Simulation summary

- thermal ALD of Al3Ti on Al-terminated Al3Ti(110) from Ti(CH3)Cl3, then AlCl3, then H2, doses: 10 Pa for 2 s then 100 Pa for 10 s then 100 Pa for 10 s, with 5 s purges: a mean-field microkinetic model on optB88-vdW//rev-vdW-DF2 (worse than guessing on published processes) (remark: this model missed its lab check; the model has no sink for the precursor's carbon, so any that stays limits growth; saturation is unsure, as dense layers rebuild the surface; no growth of Al3Ti, with solid TiC favoured; that may be false, as this functional puts deposition too far uphill) net Al atom uptake per ALD cycle at 200 °C 0.00 atoms/nm², net Ti atom uptake per ALD cycle at 200 °C 0.00 atoms/nm², net Al atom uptake per ALD cycle at 300 °C -0.33 atoms/nm², net Ti atom uptake per ALD cycle at 300 °C -0.11 atoms/nm²
- RhAl film growth on RhAl(110) (Al/Rh termination) from RhH(PF3)4–Al(N(CH3)2)3–H2 thermal ALD cycles, doses: 10 Pa for 2 s then 100 Pa for 10 s then 100 Pa for 10 s, with 5 s purges: a mean-field microkinetic model on RPBE//rev-vdW-DF2 (worse than guessing on published processes) (remark: this model missed its lab check; growth from the precursor alone may be false; saturation is unsure, as dense layers rebuild the surface; no growth of RhAl, with solid AlN favoured; that may be false, as this functional puts deposition too far uphill) net Al atom uptake per ALD cycle at 200 °C 0.00 atoms/nm², net Rh atom uptake per ALD cycle at 200 °C 0.00 atoms/nm²
- thermal ALD of TiAl on Al-terminated γ-TiAl(110) from TiCpCl3, then AlH(CH3)2, doses: 10 Pa for 2 s then 100 Pa for 10 s, with 5 s purges: a mean-field microkinetic model on rev-vdW-DF2 (worse than guessing on published processes) (remark: this model missed its lab check; the model has no sink for the precursor's carbon, so any that stays limits growth; no growth of TiAl, with solid C favoured; that may be false, as this functional puts deposition too far uphill; the co-reactant alone keeps depositing its own metal) net Al atom uptake per ALD cycle at 300 °C 0.98 atoms/nm², net Ti atom uptake per ALD cycle at 300 °C 0.00 atoms/nm²
- two-step thermal ALD of CoAl by exposure of Al/Co-terminated CoAl(110) to the (η⁵-C5H5)Co(CO)2 precursor and then the Al(C2H5)3 co-reactant, doses: 10 Pa for 2 s then 100 Pa for 10 s, with 5 s purges: a mean-field microkinetic model on r²SCAN+rVV10//rev-vdW-DF2 (worse than guessing on published processes) (remark: this model missed its lab check; the model has no sink for the precursor's carbon, so any that stays limits growth; the slab's lower magnetic state isn't used; no growth of CoAl, with solid C favoured; that may be false, as this functional puts deposition too far uphill; not yet steady) net Al atom uptake per ALD cycle at 300 °C 0.0052 atoms/nm², net Co atom uptake per ALD cycle at 300 °C 0.00 atoms/nm²